Relaxed structures from a DFT study of interstitial Ti at the perfect screw dislocation in Ge (Fd-3m)

They can include metastable forms and reference structures, such as a clean host or a free molecule. Learned potentials proposed many of the starting structures, and made any amorphous part.

The defect in the dipole's cell (Ge576Ti, charge -1, net moment 1 μB), relaxed in r2SCAN:
577
Lattice="21.2816 -19.7002 2.0054 20.7081 19.7002 -2.014 0 0 16.0607" pbc="T T T"
Ge 30.165 10.274 -0.943
Ge 13.859 9.393 -0.818
Ge 27.818 7.065 -0.714
Ge 27.827 9.507 -0.729
Ge 16.187 12.659 -0.651
Ge 16.187 10.205 -0.648
Ge 23.176 10.285 -0.561
Ge 25.486 13.587 -0.596
Ge 18.552 6.148 -0.512
Ge 25.516 6.201 -0.526
Ge 20.87 6.985 -0.481
Ge 20.855 9.445 -0.538
Ge 23.163 12.747 -0.518
Ge 18.499 13.51 -0.51
Ge 18.589 3.687 -0.351
Ge 25.53 3.743 -0.375
Ge 18.479 15.969 -0.376
Ge 23.224 2.894 -0.296
Ge 20.786 16.819 -0.326
Ge 14.192 -0.472 0.048
Ge 27.831 -0.394 0.039
Ge 16.452 0.38 -0.04
Ge 23.257 0.436 -0.048
Ge 34.009 0.391 0.03
Ge 40.852 0.41 0.008
Ge 20.731 19.273 -0.042
Ge 5.84 0.466 0.094
Ge 25.736 -3.669 0.382
Ge 14.115 -2.936 0.378
Ge 5.716 2.914 0.382
Ge 28.052 -2.827 0.508
Ge 29.981 0.636 0.467
Ge 36.088 3.651 0.469
Ge 8.048 3.665 0.627
Ge 11.836 -3.872 0.68
Ge 33.769 2.811 0.67
Ge 8.044 6.143 0.719
Ge 30.464 -6.969 0.81
Ge 11.825 -6.291 0.771
Ge 31.34 7.004 0.985
Ge 10.356 9.41 0.963
Ge 31.353 9.457 1.018
Ge 9.468 -6.971 1.121
Ge 32.8 -6.206 1.107
Ge 32.825 -3.75 1.125
Ge 10.358 6.947 1.062
Ge 12.698 10.17 1.166
Ge 28.985 6.307 1.277
Ge 26.67 10.306 1.325
Ge 12.752 2.802 1.393
Ge 28.98 3.89 1.38
Ge 15.048 6.114 1.352
Ge 17.356 9.411 1.397
Ge 24.346 9.476 1.44
Ge 26.668 12.77 1.371
Ge 15.029 13.425 1.353
Ge 35.14 -2.94 1.48
Ge 7.063 -2.783 1.454
Ge 15.071 3.651 1.527
Ge 22.039 6.172 1.545
Ge 17.368 6.95 1.467
Ge 24.355 7.015 1.488
Ge 19.676 10.245 1.466
Ge 19.662 12.704 1.502
Ge 21.978 13.544 1.514
Ge 4.745 -3.644 1.569
Ge 26.708 2.922 1.635
Ge 10.756 -0.566 1.681
Ge 19.759 2.864 1.702
Ge 22.067 3.712 1.695
Ge 21.943 16.001 1.661
Ge 35.171 -0.5 1.911
Ge 17.534 -0.45 2.038
Ge 24.364 -0.399 2.011
Ge 2.3 0.433 2.002
Ge 12.974 0.374 1.963
Ge 19.831 0.408 1.989
Ge 37.433 0.378 2.021
Ge 26.623 0.453 1.959
Ge 6.971 -0.347 2.127
Ge 20.054 -16.837 2.301
Ge 22.356 -15.985 2.314
Ge 22.23 -3.701 2.292
Ge 17.592 -2.909 2.276
Ge 24.533 -2.848 2.326
Ge 22.325 -13.527 2.447
Ge 19.952 -7.001 2.44
Ge 22.265 -6.159 2.438
Ge 15.286 -3.753 2.389
Ge 37.283 2.823 2.405
Ge 4.542 3.732 2.397
Ge 17.665 -12.757 2.51
Ge 24.638 -12.69 2.512
Ge 24.632 -10.23 2.537
Ge 19.967 -9.46 2.492
Ge 15.299 -6.21 2.538
Ge 15.344 -13.587 2.627
Ge 17.65 -10.299 2.551
Ge 26.947 -6.933 2.587
Ge 29.287 -3.665 2.609
Ge 10.624 -2.891 2.627
Ge 26.947 -9.389 2.662
Ge 12.984 -9.49 2.778
Ge 12.987 -7.041 2.767
Ge 29.281 -6.137 2.752
Ge 9.198 3.002 2.761
Ge 32.563 3.655 2.808
Ge 32.548 6.12 2.899
Ge 30.016 0.662 2.976
Ge 33.99 -7.088 3.125
Ge 31.637 -2.964 3.095
Ge 9.1 0.594 3.054
Ge 11.546 6.112 3.145
Ge 30.182 10.255 3.09
Ge 8.299 -6.129 3.202
Ge 13.87 9.374 3.231
Ge 8.314 -3.654 3.306
Ge 30.201 3.052 3.309
Ge 11.55 3.642 3.304
Ge 13.875 6.918 3.324
Ge 27.845 7.033 3.348
Ge 27.841 9.489 3.312
Ge 36.324 -3.838 3.443
Ge 16.187 10.214 3.393
Ge 16.178 12.672 3.411
Ge 25.479 13.579 3.417
Ge 18.541 6.138 3.51
Ge 25.527 6.199 3.496
Ge 20.86 6.978 3.537
Ge 20.848 9.438 3.481
Ge 23.168 10.278 3.459
Ge 23.159 12.738 3.5
Ge 18.493 13.512 3.52
Ge 3.541 -2.843 3.64
Ge 16.26 2.827 3.607
Ge 25.553 3.74 3.64
Ge 38.602 -2.926 3.662
Ge 23.243 2.893 3.726
Ge 18.574 3.676 3.667
Ge 18.46 15.971 3.671
Ge 20.768 16.822 3.707
Ge 31.81 -0.641 3.907
Ge 27.944 -0.341 3.926
Ge 34.019 0.365 3.901
Ge 38.583 -0.469 3.988
Ge 3.375 -0.399 4.005
Ge 21 -0.42 4.025
Ge 16.309 0.378 3.992
Ge 23.282 0.438 4.007
Ge 40.869 0.391 4.021
Ge 20.69 19.273 4.029
Ge 13.99 -0.487 4.104
Ge 5.634 0.452 4.081
Ge 23.52 -16.814 4.296
Ge 18.758 -3.733 4.3
Ge 21.062 -2.878 4.268
Ge 18.881 -16.028 4.352
Ge 18.786 -6.191 4.442
Ge 25.739 -3.651 4.386
Ge 14.112 -2.937 4.396
Ge 5.708 2.915 4.4
Ge 18.84 -13.569 4.492
Ge 25.803 -13.512 4.522
Ge 21.153 -12.724 4.467
Ge 21.139 -10.264 4.501
Ge 23.457 -9.424 4.53
Ge 16.473 -7.031 4.532
Ge 23.446 -6.962 4.469
Ge 25.764 -6.12 4.549
Ge 28.057 -2.797 4.483
Ge 36.086 3.619 4.484
Ge 16.48 -9.49 4.577
Ge 14.169 -12.784 4.686
Ge 28.124 -12.699 4.682
Ge 14.165 -10.33 4.734
Ge 28.12 -10.245 4.685
Ge 11.779 -3.687 4.658
Ge 33.786 2.745 4.683
Ge 7.988 3.854 4.683
Ge 30.449 -7.01 4.822
Ge 11.78 -6.166 4.775
Ge 7.996 6.272 4.751
Ge 30.448 -9.465 4.917
Ge 31.39 6.893 5.009
Ge 10.355 9.423 4.983
Ge 31.371 9.379 5.033
Ge 32.81 -6.333 5.097
Ge 32.82 -3.921 5.077
Ge 10.35 6.965 5.074
Ge 9.468 -6.974 5.153
Ge 12.694 10.183 5.199
Ge 29.045 6.159 5.306
Ge 26.66 10.31 5.338
Ge 35.135 -3.088 5.421
Ge 7.071 -2.816 5.437
Ge 12.762 2.763 5.445
Ge 29.076 3.692 5.436
Ge 15.046 6.1 5.389
Ge 17.356 9.408 5.426
Ge 26.655 12.767 5.389
Ge 14.996 13.49 5.402
Ge 17.366 6.944 5.493
Ge 24.352 7.008 5.503
Ge 24.343 9.468 5.455
Ge 19.678 10.244 5.487
Ge 19.668 12.705 5.523
Ge 21.986 13.55 5.531
Ge 4.752 -3.661 5.578
Ge 15.078 3.63 5.561
Ge 22.036 6.169 5.559
Ge 35.227 -0.668 5.7
Ge 9.071 0.551 5.697
Ge 19.756 2.86 5.713
Ge 26.741 2.913 5.65
Ge 22.065 3.71 5.704
Ge 21.956 16.01 5.675
Ge 17.543 -0.455 6.005
Ge 6.856 -0.388 5.995
Ge 24.507 -0.391 6.019
Ge 37.416 0.329 6.043
Ge 19.83 0.404 5.982
Ge 26.824 0.463 5.956
Ge 12.852 0.327 6.131
Ge 2.283 0.428 6.082
Ge 20.041 -16.857 6.325
Ge 22.346 -16.005 6.331
Ge 22.239 -3.695 6.304
Ge 17.587 -2.912 6.285
Ge 24.547 -2.844 6.339
Ge 15.282 -3.763 6.409
Ge 31.556 -0.736 6.354
Ge 37.242 2.781 6.439
Ge 4.535 3.731 6.411
Ge 22.32 -13.546 6.463
Ge 17.657 -12.769 6.528
Ge 24.634 -12.706 6.528
Ge 19.964 -9.462 6.511
Ge 19.954 -7.002 6.459
Ge 15.299 -6.222 6.545
Ge 22.269 -6.156 6.454
Ge 15.34 -13.615 6.65
Ge 17.648 -10.307 6.568
Ge 24.62 -10.251 6.552
Ge 26.925 -6.984 6.591
Ge 29.224 -3.724 6.584
Ge 9.201 2.877 6.63
Ge 26.943 -9.443 6.67
Ge 12.977 -7.041 6.731
Ge 12.98 -9.503 6.762
Ge 29.244 -6.18 6.756
Ge 10.625 -3.021 6.791
Ge 31.577 -3.1 6.973
Ge 32.641 3.452 6.954
Ge 32.573 5.985 6.951
Ge 10.725 -0.611 7.071
Ge 30.175 10.244 7.074
Ge 33.979 -7.077 7.166
Ge 8.276 -6.126 7.219
Ge 11.526 6.118 7.155
Ge 8.274 -3.656 7.349
Ge 11.511 3.643 7.289
Ge 13.861 6.926 7.345
Ge 27.847 7.014 7.316
Ge 13.86 9.39 7.259
Ge 27.842 9.469 7.299
Ge 30.264 2.799 7.409
Ge 16.179 10.229 7.411
Ge 16.17 12.693 7.424
Ge 25.486 13.591 7.439
Ge 36.23 -3.754 7.53
Ge 33.649 -0.264 7.472
Ge 18.553 6.143 7.529
Ge 25.53 6.184 7.501
Ge 20.856 9.443 7.499
Ge 23.175 10.284 7.474
Ge 23.165 12.746 7.517
Ge 18.492 13.52 7.531
Ge 3.562 -2.84 7.647
Ge 16.283 2.827 7.635
Ge 25.552 3.724 7.645
Ge 20.869 6.983 7.554
Ge 38.545 -2.91 7.693
Ge 23.242 2.885 7.73
Ge 18.588 3.684 7.686
Ge 18.46 15.979 7.667
Ge 20.771 16.825 7.711
Ge 3.521 -0.393 8.027
Ge 21.002 -0.424 8.025
Ge 27.924 -0.415 8.045
Ge 16.448 0.38 7.997
Ge 23.312 0.428 7.989
Ge 30.213 0.379 8.014
Ge 20.698 19.28 7.987
Ge 14.191 -0.474 8.082
Ge 38.445 -0.464 8.094
Ge 40.752 0.384 8.06
Ge 5.839 0.472 8.13
Ge 23.508 -16.814 8.325
Ge 18.759 -3.73 8.313
Ge 21.067 -2.881 8.282
Ge 18.845 -16.053 8.375
Ge 25.723 -3.684 8.392
Ge 14.114 -2.939 8.411
Ge 5.716 2.922 8.413
Ge 18.826 -13.59 8.509
Ge 25.804 -13.511 8.548
Ge 21.14 -12.738 8.48
Ge 21.134 -10.278 8.515
Ge 23.449 -9.435 8.544
Ge 16.463 -7.039 8.549
Ge 23.439 -6.976 8.484
Ge 18.779 -6.192 8.457
Ge 28.033 -2.855 8.498
Ge 36.034 3.582 8.532
Ge 16.47 -9.502 8.594
Ge 25.755 -6.143 8.557
Ge 14.154 -12.799 8.705
Ge 14.144 -10.326 8.745
Ge 28.115 -10.224 8.732
Ge 11.835 -3.877 8.711
Ge 8.049 3.676 8.659
Ge 28.116 -12.674 8.751
Ge 30.44 -6.982 8.835
Ge 11.824 -6.297 8.801
Ge 8.048 6.157 8.752
Ge 30.447 -9.443 8.937
Ge 33.788 2.503 8.927
Ge 32.802 -3.789 9.047
Ge 31.367 6.939 8.982
Ge 10.358 9.442 8.997
Ge 31.359 9.409 9.025
Ge 9.472 -6.992 9.143
Ge 32.776 -6.226 9.092
Ge 10.361 6.971 9.097
Ge 12.685 10.252 9.213
Ge 34.981 -2.624 9.348
Ge 29.024 6.204 9.29
Ge 26.677 10.292 9.343
Ge 12.754 2.803 9.426
Ge 29.024 3.759 9.364
Ge 15.05 6.115 9.397
Ge 17.358 9.416 9.434
Ge 26.673 12.759 9.394
Ge 14.981 13.611 9.368
Ge 7.064 -2.775 9.483
Ge 17.368 6.954 9.503
Ge 24.362 7.005 9.511
Ge 24.352 9.467 9.465
Ge 19.678 10.249 9.499
Ge 19.664 12.708 9.531
Ge 21.98 13.547 9.544
Ge 4.749 -3.641 9.601
Ge 15.072 3.652 9.566
Ge 22.045 6.165 9.571
Ge 10.757 -0.566 9.712
Ti 34.447 0.015 9.748
Ge 19.767 2.855 9.729
Ge 26.728 2.9 9.658
Ge 22.075 3.704 9.717
Ge 21.948 16.005 9.684
Ge 24.463 -0.403 10.045
Ge 31.732 -0.282 9.994
Ge 2.278 0.439 10.03
Ge 12.973 0.374 9.995
Ge 19.844 0.4 10.014
Ge 26.754 0.442 9.992
Ge 17.542 -0.456 10.065
Ge 37.077 0.311 10.101
Ge 6.978 -0.34 10.155
Ge 22.327 -15.998 10.349
Ge 22.244 -3.701 10.324
Ge 17.594 -2.915 10.306
Ge 20.018 -16.858 10.351
Ge 15.286 -3.76 10.419
Ge 24.557 -2.857 10.357
Ge 4.545 3.744 10.425
Ge 22.312 -13.538 10.48
Ge 17.645 -12.781 10.545
Ge 24.627 -12.694 10.543
Ge 19.961 -9.468 10.523
Ge 19.954 -7.007 10.471
Ge 22.268 -6.161 10.469
Ge 37.254 2.782 10.467
Ge 17.644 -10.317 10.583
Ge 24.627 -10.233 10.568
Ge 26.944 -6.928 10.611
Ge 15.298 -6.219 10.566
Ge 29.266 -3.64 10.587
Ge 15.328 -13.641 10.659
Ge 26.942 -9.384 10.691
Ge 10.624 -2.891 10.656
Ge 12.982 -9.509 10.801
Ge 12.985 -7.055 10.793
Ge 29.271 -6.109 10.773
Ge 31.556 -2.724 10.822
Ge 9.203 3.01 10.79
Ge 32.522 3.713 10.852
Ge 32.524 6.159 10.966
Ge 9.107 0.6 11.082
Ge 30.177 10.257 11.088
Ge 33.963 -6.976 11.16
Ge 8.299 -6.131 11.218
Ge 11.55 6.126 11.173
Ge 8.315 -3.655 11.328
Ge 11.554 3.653 11.333
Ge 27.856 7.001 11.345
Ge 13.861 9.42 11.256
Ge 27.847 9.466 11.322
Ge 36.206 -3.582 11.397
Ge 30.188 3.053 11.376
Ge 13.872 6.95 11.355
Ge 16.177 10.263 11.401
Ge 16.156 12.739 11.393
Ge 25.483 13.579 11.437
Ge 18.549 6.131 11.534
Ge 25.532 6.189 11.516
Ge 20.854 9.436 11.506
Ge 23.174 10.276 11.483
Ge 23.164 12.737 11.524
Ge 18.487 13.534 11.535
Ge 16.266 2.819 11.634
Ge 20.865 6.976 11.562
Ge 38.558 -2.872 11.678
Ge 3.544 -2.837 11.666
Ge 30.158 0.638 11.669
Ge 23.245 2.886 11.748
Ge 18.579 3.671 11.691
Ge 25.553 3.729 11.655
Ge 18.459 15.995 11.661
Ge 20.772 16.832 11.721
Ge 3.381 -0.392 12.019
Ge 21.02 -0.424 12.045
Ge 38.509 -0.41 11.958
Ge 16.31 0.372 12.015
Ge 23.31 0.43 12.018
Ge 40.821 0.415 12.035
Ge 20.705 19.286 12.014
Ge 13.991 -0.49 12.13
Ge 27.952 -0.367 12.05
Ge 5.639 0.459 12.102
Ge 33.906 0.518 12.203
Ge 23.521 -16.807 12.323
Ge 18.765 -3.734 12.33
Ge 21.071 -2.88 12.299
Ge 18.844 -16.03 12.401
Ge 25.756 -3.652 12.428
Ge 14.112 -2.94 12.423
Ge 5.716 2.924 12.425
Ge 18.831 -13.572 12.527
Ge 21.146 -12.723 12.5
Ge 21.14 -10.263 12.532
Ge 23.451 -6.959 12.502
Ge 18.788 -6.192 12.471
Ge 28.084 -2.814 12.521
Ge 36.056 3.655 12.535
Ge 25.812 -13.497 12.552
Ge 16.477 -9.49 12.605
Ge 23.458 -9.42 12.562
Ge 16.474 -7.032 12.561
Ge 25.772 -6.117 12.583
Ge 14.157 -12.786 12.715
Ge 28.134 -12.671 12.713
Ge 28.137 -10.208 12.714
Ge 11.778 -3.69 12.685
Ge 7.994 3.866 12.709
Ge 14.163 -10.333 12.762
Ge 30.466 -6.925 12.842
Ge 11.78 -6.17 12.799
Ge 33.675 2.937 12.83
Ge 8.005 6.288 12.778
Ge 30.466 -9.4 12.947
Ge 32.768 -3.536 13.012
Ge 31.339 6.996 13.023
Ge 10.363 9.454 13.002
Ge 32.776 -6.052 13.08
Ge 10.358 6.988 13.098
Ge 31.347 9.449 13.059
Ge 9.465 -6.974 13.165
Ge 12.68 10.279 13.203
Ge 31.814 0.297 13.34
Ge 26.662 10.309 13.35
Ge 15.05 6.098 13.403
Ge 29.016 6.202 13.352
Ge 17.358 9.414 13.423
Ge 26.657 12.767 13.409
Ge 15.004 13.527 13.405
Ge 7.074 -2.817 13.462
Ge 35.111 -2.813 13.486
Ge 12.765 2.762 13.47
Ge 29.01 3.741 13.463
Ge 17.368 6.948 13.505
Ge 24.353 7.008 13.523
Ge 24.345 9.468 13.479
Ge 19.68 10.248 13.506
Ge 19.667 12.711 13.534
Ge 4.755 -3.661 13.6
Ge 15.081 3.628 13.582
Ge 22.038 6.169 13.583
Ge 21.988 13.55 13.551
Ge 9.072 0.553 13.721
Ge 19.758 2.859 13.739
Ge 26.703 2.924 13.691
Ge 22.066 3.71 13.728
Ge 21.958 16.011 13.69
Ge 17.543 -0.457 14.025
Ge 6.857 -0.388 14.017
Ge 35.19 -0.383 14.033
Ge 19.828 0.403 13.995
Ge 26.773 0.47 14.009
Ge 24.474 -0.392 14.065
Ge 2.296 0.437 14.091
Ge 37.462 0.411 14.074
Ge 12.853 0.327 14.157
Ge 20.057 -16.833 14.347
Ge 22.245 -3.693 14.34
Ge 17.588 -2.911 14.311
Ge 22.36 -15.99 14.359
Ge 15.283 -3.759 14.437
Ge 24.557 -2.843 14.377
Ge 4.548 3.738 14.438
Ge 22.332 -13.53 14.491
Ge 19.967 -9.455 14.541
Ge 19.956 -6.996 14.49
Ge 22.272 -6.153 14.487
Ge 37.286 2.846 14.456
Ge 17.656 -12.754 14.559
Ge 24.647 -12.688 14.558
Ge 17.648 -10.294 14.598
Ge 24.638 -10.229 14.582
Ge 26.955 -6.942 14.631
Ge 15.3 -6.216 14.573
Ge 15.331 -13.584 14.687
Ge 26.964 -9.409 14.703
Ge 29.273 -3.64 14.657
Ge 9.202 2.878 14.655
Ge 12.976 -9.49 14.788
Ge 12.978 -7.032 14.759
Ge 29.282 -6.115 14.797
Ge 10.625 -3.021 14.819
Ge 32.479 3.72 14.921
Ge 32.508 6.176 14.982
Ge 33.952 -6.941 15.15
Ge 31.637 -2.963 15.105
Ge 10.724 -0.61 15.097
Ge 8.278 -6.129 15.242
Ge 11.527 6.117 15.175
Ge 11.513 3.642 15.312
Ge 13.861 6.927 15.347
Ge 8.274 -3.659 15.375
Ge 36.271 -3.711 15.496
Ge 30.167 2.918 15.486
Ge 31.823 -0.568 15.583
Ge 38.589 -2.896 15.702
Ge 3.566 -2.842 15.67
Ge 16.285 2.826 15.659
Ge 3.522 -0.395 16.045
Ge 20.965 -0.421 16.049
Ge 38.583 -0.447 16.035
Ge 23.525 -16.806 16.348
Ge 18.754 -3.726 16.342
Ge 21.06 -2.877 16.31
Ge 18.883 -16.009 16.394
Ge 18.847 -13.555 16.534
Ge 21.16 -12.717 16.508
Ge 21.145 -10.26 16.544
Ge 23.448 -6.963 16.517
Ge 18.779 -6.185 16.487
Ge 25.814 -13.503 16.576
Ge 16.473 -9.485 16.623
Ge 23.461 -9.421 16.574
Ge 16.464 -7.027 16.579
Ge 25.766 -6.129 16.596
Ge 14.145 -12.758 16.739
Ge 28.126 -12.666 16.78
Ge 14.145 -10.294 16.777
Ge 28.127 -10.213 16.762
Ge 30.462 -9.435 16.967
